crystal  symmetry  case  theory  result
In2Al3As5(11-20)  R3m  6.2 Å thick layer  DFT-PBEsol  electron affinity 4.89 eV
W2SSe3  P-6m2  I_{Se} (site 3 of 3), sublattice concentration 1/18  PBE+D3(BJ)  substitution energy 1.72 eV